Simulation summary

* cubic NiCuTe (F-43m), -3% biaxial strain in the (001) plane: HISS+SOC computed energy gap 0.00 eV